Simulation summary

We ran DD-PBE0 on HSE06 geometries on a defect pair of a lutetium-for-hafnium substitution and a tantalum-for-hafnium substitution in baddeleyite-type HfO2 (charge +1, spin 1/2, about C1 symmetry, nucleus: Hf with 7 O at 2.06 to 2.18 Å, 2.16 Å from the atom with the most spin) (remark: the isotropic part lacks core polarization) and found that its ¹⁷⁷Hf Fermi contact hyperfine interaction is -16.4 MHz and its ¹⁷⁷Hf anisotropic hyperfine parameter b (A∥ = a + 2b) is -0.69 MHz.